First-principles data

underdense amorphous InGaZnO₄ of density 4.75 g/cm³, In atom (with a share of the trapped electrons; neighbours O at 2.17 and 2.22 Å; nearest metal Zn at 3.21 Å; 3.54 Å from the defect) at interstitial H (charge -1; as a hydroxyl; nearest metals Ga at 2.4 Å, Ga at 2.5 Å, Zn at 2.5 Å, Zn at 3.2 Å and In at 3.4 Å)
functional: r2SCAN
remark: a learned potential made the glass; metals trap two of the electrons, and in HSE06 such forms are almost never as stable as charge +1; includes a lasting rearrangement of the glass
gain of s electrons in the atom's sphere (relative to the same atom without the defect): 0.37